Calculated properties

| crystal | space group | system | functional | remark | result |
|---|---|---|---|---|---|
| Ag2CaGe2 | I4/mmm, no. 139 | - | r2SCAN + Boltzmann transport | this method missed its lab check | a-axis phonon-limited resistivity at 673 K 33.1 micro-ohm cm; electrical resistivity due to phonon scattering at 673 K, current along c 19.6 micro-ohm cm; directionally averaged electron-phonon resistivity at 673 K 27.0 micro-ohm cm |
| clean NiAl(110) surface | - | surface Al atom (bonded to 6 Ni and 2 Al, and to 2 F of the adsorbate; 0.2 Å above the adsorbate-free surface's top heavy atom) beside reacted XeF2 (split into Xe (with no bond to the surface) and 2 × F (on Al)), surface coverage 1.08 nm⁻² | r2SCAN ΔSCF on r2SCAN+rVV10 geometries | its lab check passed, but had no case like this; its calibration, in a metal, may not carry over; other products may be lower | Fermi-referenced Al 2p3/2 XPS binding energy calibrated to a single measured peak 73.62 eV |
| gaseous AlH2(OtBu) | - | name: (tert-butoxo)dihydridoaluminium | ωB97X-D3(BJ) | - | zero-point energy correction 3.819 eV |
| amorphous phase of In-Ga-Zn-O with 2:3:1 cation stoichiometry | - | Ga atom (bonded to 5 O; 3.37 Å from the defect) at an O vacancy holding one H (charge -1; as H on metal; the missing O was bonded to 2 In and 1 Ga; nearest metals Ga at 1.8 Å, In at 2.2 Å, In at 2.2 Å, Ga at 3.4 Å and In at 3.5 Å) | r2SCAN meta-GGA | such values missed their lab check; a learned potential made the glass; it may ionize in a larger cell; metals trap two of the electrons, and in HSE06 such forms are almost never as stable as charge +1; includes a lasting rearrangement of the glass | ⁷¹Ga NMR quadrupolar coupling parameter C_Q 9.2 MHz; asymmetry parameter of the nuclear quadrupole interaction 0.83 |
| first transition state in the aqueous cleavage of the Si-O bond of Si(OH)2-O in the ring Si(OH)2O(SiH2O)4 (a cluster model of SiO2) by water (helped by H3PO4) | - | 3 further explicit waters, etchant at 1 mol/L, associative path; at this point: Si-O forms | ωB97M-V/SMD//B3LYP-D4 | - | Wiberg bond index (WBI) for the Si-O bond to the departing group 0.70; net atomic charge of the silicon centre from intrinsic atomic orbitals 1.91 e; partial charge on the leaving oxygen from intrinsic atomic orbital analysis -1.01 e; Wiberg bond order of the Si–O bond being formed 0.18 |
| AlN(10-10), with one F on each top Al and one H on each top N | - | band of the N-H stretch of weakly hydrogen-bonded NH bonded to three Al (6 modes per cell), 0.9 nm² per periodic cell | GGA-PBEsol | not checked against measurements; rough, from few k-points | absolute IR intensity A per cell (E ∥ surface, both directions summed) 350 km/mol |
| α-quartz SiO2(0001) surface with a geminal silanol density of 9.7 nm⁻² | - | ordered monolayer of the aminosilane C22H49NSi (O-H* + R-SiMe2(NMe2) → O-SiMe2R* + HNMe2, R = octadecyl), 3.25 molecules per square nanometre, with 2 in the computational cell | r2SCAN+rVV10 on rev-vdW-DF2 geometries | not checked against measurements | ΔE_rxn per molecule (vs uncoated surface + gas, negative if favourable) -1.44 eV |
| the reaction MoOI* → MoO* + I* on Si-terminated Mo3Si(110) | - | - | r2SCAN+rVV10//rev-vdW-DF2 | the same calculation in rev-vdW-DF2 missed its lab check | activation barrier relative to the adsorbed reactant 0.69 eV |
| the reaction CHC* → C2* + H* on W(110) | - | - | optB88-vdW//rev-vdW-DF2 | the same calculation in rev-vdW-DF2 missed its lab check | activation barrier relative to the adsorbed reactant 1.04 eV |
| bare monoclinic HfO2(001) | - | ordered monolayer of the amine C12H27N (R-NH2 → RNH2*, R = dodecyl), 3.79 molecules per nm², 1 per cell | rev-vdW-DF2 | - | total number of gauche linkages in the tails 0 per cell; average number of molecule–surface bonds 1 per molecule; d(N_mol–Hf_surf) 2.35 Å |
| diamond cubic elemental silicon | - | iron substitutional, charge 0, spin 2, about Cs symmetry, nucleus: Si with 4 Si at 2.34 to 2.36 Å, 3.92 Å from the atom with the most spin, mean of 3 alike | HSE06 hybrid DFT | the isotropic part lacks core polarization | ²⁹Si A-tensor principal component of least magnitude -3.53 MHz; intermediate-magnitude principal value of the ²⁹Si hyperfine tensor -3.77 MHz; ²⁹Si principal hyperfine coupling constant of largest magnitude -6.52 MHz |
| cubic BAs | F-43m | interstitial Ti, with the pure elements as reservoirs | rev-vdW-DF2 with HSE06 band edges | a lower state may be missing; not checked against measurements | energy of defect formation with the Fermi level at the gap centre 3.75 eV; most stable charge state with the Fermi level at midgap 1 e |
| NH on an otherwise clean Mo(110) surface | - | 0.89 intact molecules per nm² | r2SCAN+rVV10 | this method missed its lab check | adsorption energy (negative if bound) -5.98 eV |
| Si(CH3)3(OCH3) + cyclo-(OSiH2OSiH2OSiH2) → Si(CH3)3(OSiH2OSiH2OSiH2OCH3) transition state (gas phase) | - | singlet path; second reactant: a molecular model of a siloxane ring of three Si; surface modeled: silica | ωB97X-D3(BJ) | - | Si-O distance (longer forming bond) 1.86 Å; Si-O Mayer bond order (longer forming bond) 0.63 |
| the gas-phase ion-pair formation e⁻ + MeCH=NH → HCNH⁺ + CH3⁻ + e⁻ | - | parent molecule: ethanimine | ωB97M-V//ωB97X-D3(BJ) | not checked against measurements | thermodynamic energy threshold E_thr at 0 K 10.82 eV |
| As-doped Si (Fd-3m, 9.2×10²⁰ cm⁻³, 1.85 at.% substitutional As) | - | periodic dopants in charge state q = 0, undoped lattice parameters from r2SCAN, w/o SOC | r2SCAN meta-GGA | not checked against measurements | VBM shift upon doping, with host-core alignment -0.059 eV; valence-band-edge spectral weight after doping 99 %; projection of the VBM state onto As 1.7 %; CBM shift upon doping, with host-core alignment -0.067 eV; Bloch character retained by the conduction band edge 95 %; arsenic character of the conduction band edge 4.0 % |